Calculated properties

Crystal; Symmetry; System; Method; Remark; Smallest-magnitude principal value of the ²⁹Si hyperfine tensor [MHz]; ²⁹Si principal hyperfine coupling constant (intermediate in magnitude) [MHz]; Largest-magnitude principal component of A(²⁹Si) [MHz]
diamond cubic Si; -; defect pair of a substitutional germanium dopant and a substitutional zinc dopant, charge +1, spin 3/2, about C3v symmetry, nucleus: Si with 4 Si at 2.35 to 2.36 Å, 3.82 Å from the atom with the most spin, mean of 3 alike; HSE06; "the ground state is unsure; probably depends on the cell's size; sensitive to the k-mesh; the isotropic part lacks core polarization"; 1.42; 1.53; -2.78
beta-Si3N4; P63/m, hexagonal; defect pair of carbon substituting for silicon and hydrogen at an interstitial site, charge 0, spin 1/2, about Cs symmetry, nucleus: Si with 4 N at 1.72 to 1.77 Å, 2.72 Å from the atom with the most spin, mean of 2 alike; HSE06; "this charge is never the stable one; the isotropic part lacks core polarization"; -25.1; -25.6; -30.9
3C-SiC; F-43m; N on C's site next to a vacancy of C, 3C polytype, charge 0, spin 1/2, about Cs symmetry, nucleus: Si with 2 C at 2.01 to 2.02 Å and 3 Si at 2.37 to 2.64 Å, 2.63 Å from the atom with the most spin; HSE06; the isotropic part lacks core polarization; 78.7; 97.2; 107